Computed values

DFT (LDA) run on Y-doped m-HfO2 (P21/c, 12.5% cation substitution, 3.12% of O sites vacant for charge compensation, dopants filling successive cation planes normal to the polar-phase c axis), stress-free, Hf28Y4O62 cell finished: mean static dielectric constant at fixed strain = 18.3, lowest principal static κ at fixed strain = 15.8, intermediate principal low-frequency dielectric constant at constant strain, ionic plus electronic = 18.5, ε_max^S (static, largest principal value) = 20.7
DFT (LDA) run on monoclinic (P21/c) HfO2 with Al on 6.25% of cation sites and F on 3.12% of anion sites, stress-free, one quasi-random Hf30Al2O62F2 cell finished: mean static dielectric constant at fixed strain = 17.3, lowest principal static κ at fixed strain = 14.2, intermediate principal low-frequency dielectric constant at constant strain, ionic plus electronic = 18.2, ε_max^S (static, largest principal value) = 19.5
DFT-PBEsol run on HfO2 with the monoclinic P21/c structure and dual cation substitution by Y (9.38%) and P (9.38%), stress-free, one quasi-random Hf26Y3P3O64 cell finished: mean static dielectric constant at fixed strain = 18.2, lowest principal static κ at fixed strain = 15.7, intermediate principal low-frequency dielectric constant at constant strain, ionic plus electronic = 16.5, ε_max^S (static, largest principal value) = 22.4
DFT (LDA) run on erbium-doped tetragonal Hf0.5Zr0.5O2 (space group P42/nmc) with Er on 12.5% of its cation sites and compensating vacancies on 3.12% of its O sites, stress-free, one quasi-random Hf14Zr14Er4O62 cell (remark: the same calculation in r2SCAN+rVV10 missed its lab check) finished: mean static dielectric constant at fixed strain = 30.5, lowest principal static κ at fixed strain = 26.0, intermediate principal low-frequency dielectric constant at constant strain, ionic plus electronic = 31.3, ε_max^S (static, largest principal value) = 34.3
DFT-r2SCAN run on chromium-doped tetragonal HfO2 (space group P42/nmc) with Cr on 18.8% of its cation sites and compensating vacancies on 4.69% of its O sites, stress-free, one quasi-random Hf26Cr6O61 cell (remark: the same calculation in r2SCAN+rVV10 missed its lab check; the tetragonal cell is distorted, and is tetragonal only on average) finished: mean static dielectric constant at fixed strain = 24.1, lowest principal static κ at fixed strain = 18.8, intermediate principal low-frequency dielectric constant at constant strain, ionic plus electronic = 26.1, ε_max^S (static, largest principal value) = 27.5
DFT-PBEsol run on scandium and niobium co-doped tetragonal-phase HfO2 (P42/nmc), at 3.12% and 3.12% of cation sites, respectively, stress-free, one quasi-random Hf30ScNbO64 cell (remark: the same calculation in r2SCAN+rVV10 missed its lab check; functionals disagree widely) finished: mean static dielectric constant at fixed strain = 86.4, lowest principal static κ at fixed strain = 18.5, intermediate principal low-frequency dielectric constant at constant strain, ionic plus electronic = 119.1, ε_max^S (static, largest principal value) = 121.6
DFT-PBEsol run on anatase TiO2 with 2 Nd for Ti and 1 O vacancy in 12 formula units, lowest arrangement found, stress-free, space group P1, the ideal anatase cell's axes a ≤ b, single domain at 0 K and fixed strain (remark: the same calculation in r2SCAN+rVV10 missed its lab check; the anatase cell is partly reconstructed) finished: directionally averaged static relative permittivity εr = 28.1, static dielectric constant ε0 in the a direction = 35.5, static εr along b = 27.0, zero-frequency relative permittivity for E ∥ c = 21.8
DFT (LDA) run on perovskite SrTiO3 with 1 Hf for Ti in 4 formula units, (001) film at -2% biaxial strain, space group P4, pseudocubic axes a ≤ b, single domain at 0 K and fixed strain (remark: the same calculation in r2SCAN+rVV10 missed its lab check; for one orientation of the dopants; the cell is polar, so this may be a frozen ferroelectric's response; omits the quantum motion that keeps real SrTiO3 non-polar) finished: directionally averaged static relative permittivity εr = 69.5, zero-frequency dielectric constant for E ⊥ film plane = 42.2, static dielectric constant ε0 in the a direction = 83.1, static εr along b = 83.1, zero-frequency relative permittivity for E ∥ c = 42.2
DFT-PBEsol run on anatase-phase TiO2 with 1 Ca substituted for Ti and 1 O atom removed in a cell of 12 formula units, lowest arrangement found, stress-free, space group Cm, the ideal anatase cell's axes a ≤ b, single domain at 0 K and fixed strain (remark: the same calculation in r2SCAN+rVV10 missed its lab check) finished: directionally averaged static relative permittivity εr = 42.7, static dielectric constant ε0 in the a direction = 41.9, static εr along b = 61.8, zero-frequency relative permittivity for E ∥ c = 24.4
DFT-r2SCAN run on Ti-doped monoclinic ZrO2 (P21/c) with 6.25% of cation sites substituted, clamped to the polar phase's (001) plane at 0% biaxial strain, in its own lowest orientation, one quasi-random Zr30Ti2O64 cell (remark: not checked against measurements) finished: mean static dielectric constant at fixed strain = 21.7, clamped static out-of-plane κ for the long axis along the film normal and the 2-fold axis in the film plane = 17.7, average ion-clamped dielectric constant ε∞ = 5.00, lowest principal static κ at fixed strain = 17.2, intermediate principal low-frequency dielectric constant at constant strain, ionic plus electronic = 23.8, ε_max^S (static, largest principal value) = 24.2
DFT-PBEsol run on polar o-HfO2 with 6.25% of the cations replaced by Be and 3.12% of the O sites left vacant as compensation, stress-free, one quasi-random Hf30Be2O62 cell finished: mean static dielectric constant at fixed strain = 22.2, static k value along the long a-axis at fixed strain = 19.4, static dielectric constant along b at fixed strain = 23.8, polar-axis (c) static dielectric constant, strain-clamped = 23.5
DFT-r2SCAN run on Mg-substituted m-phase ZrO2 (P21/c) with a Mg cation fraction of 6.25% and a compensating O-vacancy fraction of 3.12%, clamped to the polar phase's (111) plane at +2% biaxial strain, in its own lowest orientation, one quasi-random Zr30Mg2O62 cell (remark: not checked against measurements) finished: mean static dielectric constant at fixed strain = 21.4, ε⊥ at constant strain (long axis ≈55°, twofold axis ≈55° to the film normal, normal within the obtuse monoclinic angle) = 20.8, average ion-clamped dielectric constant ε∞ = 4.83, lowest principal static κ at fixed strain = 18.2, intermediate principal low-frequency dielectric constant at constant strain, ionic plus electronic = 21.8, ε_max^S (static, largest principal value) = 24.2
DFT-r2SCAN run on polar orthorhombic (Pca21) ZrO2 with In on 12.5% of the cation sites and compensating vacancies on 3.12% of the O sites, stress-free, one quasi-random Zr28In4O62 cell finished: mean static dielectric constant at fixed strain = 26.9, static k value along the long a-axis at fixed strain = 21.6, static dielectric constant along b at fixed strain = 26.2, polar-axis (c) static dielectric constant, strain-clamped = 32.8
r2SCAN+rVV10 with PBEsol's Born charges and ε∞ run on rutile-type TiO2 with 2 substitutional Al on the Ti sublattice and 1 vacancy on the O sublattice per 16-formula-unit cell, lowest arrangement found, (001) film at +1% biaxial strain, space group Cm, the ideal rutile cell's axes a ≤ b, single domain at 0 K and fixed strain (remark: this method missed its lab check; the rutile cell can't hold a distortion that may lower it; a very soft mode makes the permittivity uncertain normal to the film; functionals disagree over twofold along one direction; functionals disagree on whether it's polar; the cell is polar, so this may be a frozen ferroelectric's response; undoped rutile TiO2 comes out much too soft) finished: directionally averaged static relative permittivity εr = 355, zero-frequency dielectric constant for E ⊥ film plane = 780, static dielectric constant ε0 in the a direction = 144, static εr along b = 144, zero-frequency relative permittivity for E ∥ c = 780
r2SCAN+rVV10 with PBEsol's Born charges and ε∞ run on perovskite LaAlO3, (001) film at 0% biaxial strain, space group C2/c, pseudocubic axes a ≤ b, single domain at 0 K and fixed strain (remark: not checked against measurements; its symmetry isn't settled) finished: directionally averaged static relative permittivity εr = 26.3, zero-frequency dielectric constant for E ⊥ film plane = 26.3, static dielectric constant ε0 in the a direction = 26.3, static εr along b = 26.3, zero-frequency relative permittivity for E ∥ c = 26.3
r2SCAN+rVV10 with PBEsol's Born charges and ε∞ run on periodic (111) heterostructure of alternating SrTiO3 and SrSnO3 perovskite layers, 3 and 1 cation planes in turn, stress-free, space group C2/m, pseudocubic axes a ≤ b ≤ c, single domain at 0 K and fixed strain (remark: this method missed its lab check; omits the quantum motion that keeps real SrTiO3 non-polar) finished: directionally averaged static relative permittivity εr = 110, out-of-plane static dielectric constant = 58.0, static dielectric constant ε0 in the a direction = 96.4, static εr along b = 117, zero-frequency relative permittivity for E ∥ c = 117